With LDA, we obtain for a two-dimensional (2D) nanosheet of SnO (tin monoxide) an E_vac − E_VBM of 5.60 eV.

Calculations on a two-dimensional (2D) nanosheet of ReVSe₂S₂ (-0.5% in-plane uniaxial strain perpendicular to the shortest lattice vector) with PBE (remark: doubtful) yield an E_vac − E_VBM of 5.35 eV.

Calculations on a sheet of GeSb2S4 with vdW-DF-cx (remark: doubtful) yield an E_vac − E_VBM of 5.11 eV.

With PBE, we obtain for a two-dimensional (2D) nanosheet of In₄Te₂SeS (remark: doubtful) an E_vac − E_VBM of 5.32 eV.

With RPBE+SOC, we obtain for a two-dimensional (2D) nanosheet of GeGaSbTe₄ (isotropic in-plane strain of +3.6%) (remark: doubtful) an E_vac − E_VBM of 5.05 eV.

With HSE06, we obtain for a sheet of Hf3TiSe8 (+1% uniaxial strain in its plane, at right angles to a shortest lattice vector) an E_vac − E_VBM of 5.97 eV.

Calculations on a two-dimensional (2D) nanosheet of InSbSe₃ with PBE (remark: doubtful) yield an E_vac − E_VBM of 5.82 eV.

Calculations on a two-dimensional (2D) nanosheet of MoS₂ (molybdenum disulfide) with HSE06 yield an E_vac − E_VBM of 6.30 eV.

With PBE, we obtain for a two-dimensional (2D) nanosheet of GeSb₂Te₄ (GST124) (uniaxially strained by +4% along a shortest lattice vector, transverse dimensions unchanged) (remark: doubtful) an E_vac − E_VBM of 4.68 eV.

Calculations on a two-dimensional (2D) nanosheet of CdCaCl₄ (-1.5% in-plane uniaxial strain perpendicular to the shortest lattice vector) with RPBE yield an E_vac − E_VBM of 8.01 eV.

With HSE06@PBE, we obtain for a two-dimensional (2D) nanosheet of WS₂ (tungsten disulfide) (+2% in-plane uniaxial strain perpendicular to the shortest lattice vector) an E_vac − E_VBM of 5.91 eV.

Calculations on a two-dimensional (2D) nanosheet of InSe (indium monoselenide) with HSE06 yield an E_vac − E_VBM of 5.85 eV.

With PW91, we obtain for a two-dimensional (2D) nanosheet of ordered InSe₀.₇₅S₀.₂₅ (remark: doubtful) an E_vac − E_VBM of 6.04 eV.

With PBE, we obtain for a two-dimensional (2D) nanosheet of MoW₂Te₂SSe₃ (isotropic in-plane strain of -1.5%) (remark: doubtful) an E_vac − E_VBM of 4.87 eV.

With PBEsol+SOC, we obtain for a sheet of SnLaSbTe4 (remark: doubtful) an E_vac − E_VBM of 5.96 eV.

With HSE06@PBE, we obtain for a two-dimensional (2D) nanosheet of MoSSe (+0.75% in-plane uniaxial strain perpendicular to the shortest lattice vector) (remark: doubtful) an E_vac − E_VBM of 6.20 eV.

Calculations on a two-dimensional (2D) nanosheet of Sb₂Te₃ (antimony telluride) with r²SCAN+D3(BJ) yield an E_vac − E_VBM of 4.95 eV.

Calculations on a two-dimensional (2D) nanosheet of Li₄OI₂ (isotropic in-plane strain of +0.75%) with PBEsol yield an E_vac − E_VBM of 5.97 eV.

With HSE06@PBE, we obtain for a sheet of HfSSe an E_vac − E_VBM of 6.12 eV.

Calculations on a two-dimensional (2D) nanosheet of BiSbSeTe₂ (+1.5% in-plane uniaxial strain perpendicular to the shortest lattice vector) with PBE0@PBE yield an E_vac − E_VBM of 5.79 eV.

Calculations on a two-dimensional (2D) nanosheet of GeSb₂STe₃ with HSE03 (remark: doubtful) yield an E_vac − E_VBM of 5.17 eV.

With HSE03, we obtain for a sheet of BiInSeTe2 (remark: doubtful) an E_vac − E_VBM of 5.88 eV.

With PBE, we obtain for a two-dimensional (2D) nanosheet of SnMgS₂ (uniaxial Δa/a_0 = +2%, with a the shortest lattice vector) (remark: doubtful) an E_vac − E_VBM of 6.17 eV.

With HSE06, we obtain for a two-dimensional (2D) nanosheet of Mo₂Se₂STe (remark: doubtful) an E_vac − E_VBM of 5.29 eV.